[DFT-PBEsol] La8CuSn2 (P-1, No. 2), (010) face, 19.3 Å thin film: average nearest-neighbor distance ⟨d_NN⟩ = 3.071 Å, geometric slab thickness excluding atomic radii = 17.87 Å, shortest interatomic distance = 2.793 Å
[DFT-r2SCAN] CaPd2PAs (I4mm, No. 107), (100) face, 4.2 Å thin film: average nearest-neighbor distance ⟨d_NN⟩ = 2.458 Å, geometric slab thickness excluding atomic radii = 2.791 Å, shortest interatomic distance = 2.331 Å
[DFT-PBEsol] Ti2FeAl3 (P63/mmc, No. 194), (10-10) face, 8.7 Å thin film: average nearest-neighbor distance ⟨d_NN⟩ = 2.570 Å, geometric slab thickness excluding atomic radii = 7.537 Å, shortest interatomic distance = 2.437 Å
[DFT-r2SCAN] TaWCr2 (Fm-3m, No. 225), (110) face, 4.3 Å thin film: average nearest-neighbor distance ⟨d_NN⟩ = 2.468 Å, geometric slab thickness excluding atomic radii = 2.318 Å, shortest interatomic distance = 2.443 Å
[DFT-r2SCAN] InAlBi2 (I-42d), (110) surface, 9.3 Å film: average nearest-neighbor distance ⟨d_NN⟩ = 2.793 Å, geometric slab thickness excluding atomic radii = 7.745 Å, shortest interatomic distance = 2.734 Å
[DFT-r2SCAN] Y3Sc2 (C2/c, No. 15), (001) face, 4.1 Å thin film: average nearest-neighbor distance ⟨d_NN⟩ = 3.104 Å, geometric slab thickness excluding atomic radii = 2.619 Å, shortest interatomic distance = 3.044 Å
[DFT-r2SCAN] PdAuIn (R-3m, No. 166), (11-20) face, 8.8 Å thin film: average nearest-neighbor distance ⟨d_NN⟩ = 2.702 Å, geometric slab thickness excluding atomic radii = 7.126 Å, shortest interatomic distance = 2.645 Å
[DFT-r2SCAN] Ni5GeAs2 (Immm, No. 71), (001) face, 16.8 Å thin film: average nearest-neighbor distance ⟨d_NN⟩ = 2.360 Å, geometric slab thickness excluding atomic radii = 15.82 Å, shortest interatomic distance = 2.319 Å